First-principles data

L12 VPd3 | DFT-PBEsol | lowest zone-centre optic mode frequency (negative when imaginary): 142.1 cm-1
CoAg2Cu (R3m) | EAM (force field) | lowest zone-centre optic mode frequency (negative when imaginary): 58.47 cm-1
FePdNi3 (P-1, #2) | EAM (force field) | lowest zone-centre optic mode frequency (negative when imaginary): 107.7 cm-1
Ca2CuFeO3Se (P4/nmm) | DFT-PBEsol | lowest zone-centre optic mode frequency (negative when imaginary): 35.00 cm-1
PdFeOTe (P4/nmm) | CHGNet 0.3.0 (machine-learned potential) (remark: doubtful: it relaxed to a cell whose proportions differ from the given one's by over 8%) | lowest zone-centre optic mode frequency (negative when imaginary): 27.96 cm-1
Cu3InSe4 (I-42m, #121) | SevenNet-0 (machine-learned potential) | lowest zone-centre optic mode frequency (negative when imaginary): 54.93 cm-1
La4YGa5 (P4/mmm) | PET-MAD-S 1.6 (machine-learned potential) (remark: doubtful: it relaxed to a cell whose proportions differ from the given one's by over 8%) | lowest zone-centre optic mode frequency (negative when imaginary): 35.99 cm-1
ordered SnS0.5Se1.5 (Pmn21, #31) | PET-OMat-S+D3(BJ) (machine-learned potential) | lowest zone-centre optic mode frequency (negative when imaginary): 24.65 cm-1
Zn2In2O5 (R3m, #160) | DFT-PBEsol | lowest zone-centre optic mode frequency (negative when imaginary): 59.30 cm-1
BaOsFeO6 (P312) | DFT-PBEsol (remark: doubtful) | lowest zone-centre optic mode frequency (negative when imaginary): 87.93 cm-1
LaYAgCu (F-43m, #216) | PET-OMAD-S (machine-learned potential) | lowest zone-centre optic mode frequency (negative when imaginary): 67.36 cm-1
Pd2Au8Ag (C2/m) | PET-MAD-S 1.6 (machine-learned potential) | lowest zone-centre optic mode frequency (negative when imaginary): 57.93 cm-1
FePt3Ga (C2/c) | SevenNet-0 (machine-learned potential) | lowest zone-centre optic mode frequency (negative when imaginary): 29.20 cm-1
CuInSn (R-3m, #166) | PET-OMat-S (machine-learned potential) | lowest zone-centre optic mode frequency (negative when imaginary): 51.31 cm-1
Hf4C2AsS (P-6m2, #187) | DFT-PBEsol | lowest zone-centre optic mode frequency (negative when imaginary): 79.03 cm-1
Fe2Co2Ni (R3m, #160) | EAM (force field) | lowest zone-centre optic mode frequency (negative when imaginary): 66.87 cm-1
Hf6Fe5Ni (Immm, #71) | DFT-PBEsol | lowest zone-centre optic mode frequency (negative when imaginary): 80.42 cm-1
Mg2Pb3S3Se2 (R-3m, #166) | DFT-PBEsol | lowest zone-centre optic mode frequency (negative when imaginary): 36.63 cm-1
Rh2CoAl (P3m1) | MACE-MPA-0 (machine-learned potential) | lowest zone-centre optic mode frequency (negative when imaginary): 82.66 cm-1
LaNiRhSn2 (P4/nmm, #129) | PET-OMat-S (machine-learned potential) | lowest zone-centre optic mode frequency (negative when imaginary): 51.01 cm-1
LaPd5Ag2 (I4/mmm, #139) | DFT-PBEsol | lowest zone-centre optic mode frequency (negative when imaginary): 83.16 cm-1
Y2Co2Ga (Cmmm, #65) | DFT-r2SCAN (remark: doubtful) | lowest zone-centre optic mode frequency (negative when imaginary): 105.3 cm-1
Hf3Au2CuAl3 (P-62m) | PET-MAD-S 1.6 (machine-learned potential) | lowest zone-centre optic mode frequency (negative when imaginary): 89.02 cm-1
WIr2Ga (P4/mmm, #123) | PET-OMAD-S (machine-learned potential) | lowest zone-centre optic mode frequency (negative when imaginary): 98.98 cm-1